Computed values

monoclinic ZrO2 (P21/c), Al on Zr's site next to a vacancy of O, charge +2, spin 1/2, on the O site with 3 Zr at a mean 2.09 Å, about C1 symmetry, nucleus: Zr with 7 O at 2.04 to 2.28 Å, 4.73 Å from the atom with the most spin
functional: DD-PBE0 on HSE06 geometries
quadrupole coupling eQVzz/h of ⁹¹Zr: -27.1 MHz
net spin on the atom (in its Voronoi cell): 0.002 electrons

SiHCl3 on an otherwise clean Al(111) surface, coverage 0.91 per nm², intact
functional: r²SCAN+rVV10
remark: partly dissociated, with a bond stretched by over 18%; at best metastable, as a reacted form is lower in r2SCAN+rVV10; some Bader basins are ill defined
net Bader charge on the adsorbate: -1.66 e

amorphous ternary oxide containing indium and gallium in a mole ratio of 3 to 1, In atom (bonded to 5 O at 2.12 to 2.22 Å) (the lower in coupling of 2 such), defect-free, quenched sample 8
functional: DFT (r2SCAN)
remark: such values missed their lab check, which had only other elements; a learned potential made the glass
quadrupole coupling C_Q of ¹¹⁵In: -136 MHz
field-gradient asymmetry η: 0.44

Zn-site-doped InGaZnO4 (R3m, B/(B + Zn) = 6.25 at.%, N_B = 7.7×10²⁰ cm⁻³), crystal with Ga and Zn in separate layers, periodic array of neutral dopants, at the undoped r2SCAN lattice, site symmetry m, no spin-orbit coupling
functional: TASK on r²SCAN geometries
remark: not checked against measurements; another form is close in energy, and other methods may prefer it
dopant scattering potential for electrons (rms matrix element times cell volume, between states 0.60 Å⁻¹ apart and 1.09 eV from the band edge): 15 eV Å³

beta-Ga2O3 (C2/m), C on O's site next to Sn on Ga's site, charge +1, on the O site with 3 Ga at 1.84 to 1.94 Å and the Ga site with 6 O at 1.94 to 2.07 Å, atom: Sn with 5 O at 2.05 to 2.20 Å and 1 C at 2.09 Å, part of the defect
functional: HSE06 ΔSCF on r²SCAN geometries
remark: such values missed their lab check, which had only other elements
core-level Sn 3d binding-energy shift (relative to Sn on Ga's site at charge +1): -0.55 eV

rearranged form of amorphous HfO2 with F, recoil ejection of HfF from the surface, kick along the outward normal to the group HfF as a whole with ligands that it shared with its neighbours, which has 4 Hf-O, 2 Hf-F and 1 F-Hf bonds to the surface and whose Hf lies 3.49 Å below the highest atom, 1.19 nm² cell at 0 K
functional: r²SCAN molecular dynamics
remark: not checked against measurements; may be off, as the trajectory didn't conserve energy well; it probably has to squeeze past another atom; a weaker kick sends it skimming sideways, and might free it in the end; a learned potential made the glass; the threshold for a recoil of one of its atoms alone could be quite different
threshold recoil energy (at which the Hf leaves as HfF3O): 25.2 eV

bare, distorted (100) surface of cubic TaN, C atom (bonded to 2 O and C, and to N of the surface) of intact adsorbed EtCOOH, coverage 0.65 per nm²
functional: r²SCAN+rVV10
remark: the thin slab distorts; the surface is metastable, as it has a lower form; at best metastable, as a reacted form is lower
shortest bond length C-O: 1.34 Å
longest bond length C-O: 1.54 Å
bond length C-C: 1.51 Å
bond length C-N (to the surface): 1.48 Å
height above the adsorbate-free surface's top heavy atom: 1.6 Å

ZrSi2 (Cmcm), Ru migration by the interstitial mechanism, axes c < a < b
functional: DFT (r2SCAN)
remark: not checked against measurements
migration barrier (along [100]): 3.73 eV
upper bound on the migration barrier (within the (010) plane): 3.77 eV
upper bound on the migration barrier (in all three dimensions): 6.00 eV
solution energy at the highest saddle (against bulk Ru): 2.71 eV

wurtzite AlN with Mg on 8.33% of the cation sites and Ti on 8.33% of the cation sites, (0001) film at +2% biaxial strain, one quasi-random Al40Mg4Ti4N48 cell, uniform polarization reversal through the layered hexagonal structure
functional: r²SCAN+rVV10
volume per cation site (at the transition state): 19.22 Å³
c/a ratio (at the transition state): 1.342
calculated band gap (at the transition state): 1.4 eV

orthorhombic Hf0.5Zr0.5O2 between TiN(111) electrodes with 5.6 more O per nm², Ti atom (bonded to 2 N at 2.07 Å, 3 O at 2.07 to 2.29 Å and 1 F at 2.22 Å; bonded to the added F; in the electrode's outer plane that the polarization points towards) at F on N's site (1.0 Å into the electrode from the electrode's outer plane that the polarization points towards) in a stack
functional: r²SCAN ΔSCF
remark: atoms' shifts narrowly missed their lab check; one small model of the interface; the oxide has a head-to-head domain wall
core-level Ti 2p binding-energy shift (relative to the same atom without the defect): -0.32 eV

non-crystalline In–Ga–Zn oxide with [In]:[Ga]:[Zn] = 2:1:1, H atom (neighbours In at 1.92 Å (which has 5 O), Zn at 1.92 Å (4 O); nearest O at 2.45 and 2.80 Å) at an O vacancy holding one H (charge +1; as H on metal; the missing O was bonded to 3 In and 1 Zn; nearest metals In at 2.0 Å, Zn at 2.0 Å, In at 2.3 Å, In at 2.4 Å and Ga at 3.2 Å)
functional: HSE06 on r²SCAN geometries
remark: such values missed their lab check, which had only other elements; a learned potential made the glass
quadrupole coupling C_Q of ²H: 0.046 MHz
field-gradient asymmetry η: 0.17

reaction of H2O2 with GaCl2(H2O)–OGa(OH)2(H2O) (model compound for Ga2O3) in water that cleaves the Ga–O linkage but not the reagent's O–O bond, 3 further explicit waters, etchant at 1 mol/L, a path on which the metal first binds the new group
functional: PBE0-D3(BJ)/SMD//B3LYP-D4
remark: this method missed its lab check; the change with temperature is unreliable; the metal has fewer neighbors than in many solids, so may react far more easily than its film; the metal may hold too few waters; ωB97M-V's barriers on metals are below measured ones; forms with a further bridge, which can be much lower, were left out
log10 of the Eyring rate per bond in s⁻¹ (80 °C, 1 mol/L of etchant): 5.5

NH2/NH-terminated a-Si3N4 (4.3 NH2 nm⁻², 4.3 NH nm⁻²), etch step (*N)2(*NH)Si(NH2) + HCl(g) → (*N)2(*NH)SiCl + NH3(g) (HCl replacing NH2), at the Si that starts bonded to N at 1.71, N at 1.71, N at 1.81 and N at 1.85 Å, whose 1.71 Å bond breaks, 1.16 nm² cell
functional: rev-vdW-DF2//r²SCAN+rVV10
remark: r2SCAN+rVV10 missed its lab check on barriers; a higher saddle may lie on the way; a proton is already shared or passed in the adsorbed state; its edge-sharing tetrahedra may be unusually reactive; one patch of a glass that a learned potential made; one site of one small amorphous model; the saddle covers only a later part of the step; the surface is metastable, as it has a lower form
activation barrier (from the adsorbed state): 1.52 eV

rhombohedral LaAlO3, Sr–Hf defect pair (SrLa–HfAl), in its lowest form at each charge
functional: hybrid DFT (HSE06)
remark: rough, as the host's stress is far from linear; not checked against measurements
lowest principal value of the elastic dipole (positive if it expands the crystal) (charge 0): 18.6 eV
middle principal value of the elastic dipole (positive if it expands the crystal) (charge 0): 19.6 eV
highest principal value of the elastic dipole (positive if it expands the crystal) (charge 0): 20.4 eV

substitutional phosphorus on an titanium site in a-Ti42C17N41, mean over sites
functional: DFT (r2SCAN)
remark: not checked against measurements; a learned potential made the glass; only 2 sites gave a value; sites were chosen for an easy hop of the host's atom
binding energy to a neighbouring Ti vacancy (positive if they attract): 0.80 eV

aqueous conversion of [Co(C6H15NO3)(H2O)2]²⁺ (distorted octahedral, quartet, ligand bound by 3 alcohol OH and 1 amine N, protonated at coordinated alcohol O ×3) to [Co(C6H15NO3)(H2O)5]²⁺ (octahedral, quartet, ligand bound by 1 alcohol O, protonated at alcohol O ×2 and amine N), balanced by liquid water; ligand, in any protonation state: triethanolamine
functional: PBE0-D3(BJ)/SMD//B3LYP-D4 with no outer waters
remark: not checked against measurements
standard Gibbs energy change at 25 °C: 38.4 kJ/mol

unsupported 6-cation-layer (111) slab cleaved from ferroelectric o-Hf0.5Zr0.5O2 (Pca21), polar axis c, Hf and Zr in alternate planes, 1×2 cell, with 2 × (OH⁻ added on the positive face and H⁺ added on the negative face), doped with 2 La for Hf and 1 O vacancy per 91 Å² cell, dopants in the outermost cation layer at the polarization's negative face
functional: PBEsol on r²SCAN+rVV10 geometries
remark: the same calculation in r2SCAN+rVV10 missed its lab check; includes a lasting rearrangement of the host
segregation energy from the film's middle (negative if favorable): -1.686 eV per La

gaseous CoH(chd), name: (1,3-cyclohexadiene)hydridocobalt
functional: G0W0@ωB97X-D3(BJ)//ωB97X-D3(BJ)
remark: not checked against measurements
binding energy of occupied level 13 (counted from the highest, with levels of like energy grouped): 12.2 eV
binding energy of occupied level 14 (counted from the highest, with levels of like energy grouped): 12.3 eV
binding energy of occupied level 15 (counted from the highest, with levels of like energy grouped): 12.6 eV
binding energy of occupied level 16 (counted from the highest, with levels of like energy grouped): 12.6 eV
binding energy of occupied level 17 (counted from the highest, with levels of like energy grouped): 13.2 eV
binding energy of occupied level 18 (counted from the highest, with levels of like energy grouped): 13.3 eV

Br-covered CoSi2(111), Si-Co-Si trilayer terminated (16.4 Br per nm², starting from the bare surface), 1.10 nm² cell
functional: r²SCAN+rVV10
remark: a rebuilt layer, which a real surface needn't reach; r2SCAN+rVV10's magnetism here may be an artefact
mean Bader charge before the modification (surface Co bonded to 1 Br of the added atoms): -1.02 e
mean Bader charge after the modification (surface Co bonded to 1 Br of the added atoms): -0.42 e
mean length of the intact back bonds to Si before the modification (surface Co bonded to 1 Br of the added atoms): 2.296 Å
mean length of the intact back bonds to Si after the modification (surface Co bonded to 1 Br of the added atoms): 2.312 Å

scission of Mo(C6H6)2* into Mo(C6H6)* and C6H6* on Si-terminated MoSi2 (112) in its tetragonal form, precovered with 19.4 Mo atoms per nm², 1.65 nm² cell
functional: rev-vdW-DF2
remark: this method missed its lab check on clean surfaces' barriers; the barrier may be far too high, as the path may not begin at the reactant's lowest pose; the surface itself rearranges; the clean surface's value is doubtful; only an estimate, as no saddle converged; it binds differently on the clean surface
energy of the transition state less that on the clean surface, both relative to the gas: -5.78 eV

amorphous ternary oxide containing gallium and zinc in a mole ratio of 5 to 1, O atom (neighbours Ga at 1.81 Å (which has 4 O), Ga at 1.91 Å (3 O), Zn at 1.94 Å (4 O); 3.16 Å from the defect) at an O vacancy (charge 0; the missing O was bonded to 3 Ga; nearest metals Ga at 1.6 Å, Ga at 1.6 Å, Ga at 2.9 Å, Zn at 3.7 Å and Ga at 3.7 Å)
functional: LAK ΔSCF on r²SCAN geometries
remark: not checked against measurements; a learned potential made the glass
core-level O 1s binding-energy shift (relative to its element's mean in the defect-free film): -0.73 eV

Zn2SnO4 (P4122) with In on 12.5% of the Zn sites (3.1×10²¹ cm⁻³), periodic array of neutral dopants, site beside 4 O, at the undoped r2SCAN lattice, site symmetry 2, no spin-orbit coupling
functional: TASK on r²SCAN geometries
remark: not checked against measurements; another form is close in energy, and other methods may prefer it
shift on doping of the lowest level into which the valence band edge splits: -0.239 eV
spectral weight of the lowest level into which the valence band edge splits: 35 %
shift on doping of the second-lowest level into which the valence band edge splits: -0.011 eV
spectral weight of the second-lowest level into which the valence band edge splits: 57 %

cleavage of one Mo–(CH3)3CN bond in adsorbed Mo((CH3)3CN)2(N(CH3)2)2 to give Mo((CH3)3CN)(N(CH3)2)2* + (CH3)3CN* on the Mo(110) slab precovered by 4.6 CO species per nm², 1.75 nm² cell
functional: harmonic transition-state theory on rev-vdW-DF2
remark: this method missed its lab check on clean surfaces' barriers; any barrier to entering the layer is left out; may be too fast, as any rise to the separated fragments isn't counted
log10 of the reaction probability per collision from the gas (300 °C, if the layer doesn't block it): 0.0

a single Pt adatom at a B step (with a triangular microfacet) of Co(0001)
functional: RPBE
remark: the adatom is metastable, as it's lower once it enters or rearranges the surface
distance to the nearest Co atom (at the step's foot): 2.54 Å
Bader charge (at the step's foot): -0.59 e
magnitude of its Hirshfeld spin moment (at the step's foot): 0.53 μB